Compound  Space group  Functional  ρ [g/cm³]  E$_{hull}$ (compound itself excluded from the hull) [meV per atom]  Atomisation energy per atom [eV per atom]
ZnSiF$_{6}$  No. 148  r²SCAN+rVV10  4.05  -45  4.60